Task: estimate the PET-OMat-S (machine-learned potential) result for Hf3TaMn4 (P4/mmm).
Answer: Hill shear modulus 60.02 GPa, Hill Young's modulus E_H 159.4 GPa, elastic stiffness c11 278.2 GPa, elastic stiffness c12 99.66 GPa, elastic stiffness c13 94.27 GPa and elastic stiffness c33 259.2 GPa

Q: What does r²SCAN give for the cesium thallium potassium sulfide CsTl3K4S4 (Pm)?
A: The harmonic mean of the directional hole effective masses is 1.899 mₑ and the median optical transition energy E_med is 4.633 eV.

Task: estimate the SOGGA result for the (110) face of intermetallic Sc2AgGa (P4/mmm) (4.7 Å thick layer) (remark: doubtful: it includes the strain energy of another functional's geometry).
Answer: surface energy γ 1.41 J/m2

Task: estimate the HSE result for intermetallic SrPd12 (Immm).
Answer: DOS near E_F (about ±0.4 eV) 0.906 states/eV per atom